Computed values

[transition-state theory on r²SCAN+rVV10] biaxially strained (+1.5%) clean Si(001)-(2×1), reaction PH3(g) → PH2* + H* (dissociative adsorption) at the two atoms of one dimer (bare Si and bare Si), surface supercell of 2.44 nm² (remark: this method missed its lab check on barriers): log10 of the rate constant in s⁻¹ from the adsorbed state at 400 °C = 8.1, log10 of the rate constant in s⁻¹ from the adsorbed state at 600 °C = 9.1, log10 of the rate constant in s⁻¹ from the adsorbed state at 800 °C = 9.8, log10 of the rate constant in s⁻¹ from the adsorbed state at 1000 °C = 10.2